Calculated properties

H4FeNBr3 [P6_3, no. 173] by r²SCAN => largest atomic spin magnetic moment 3.611 Bohr magnetons
MgTa2O6 [P42/mnm], Ru substituting for Ta, 1 in 8 by r²SCAN (remark: doubtful) => largest atomic spin magnetic moment 1.767 Bohr magnetons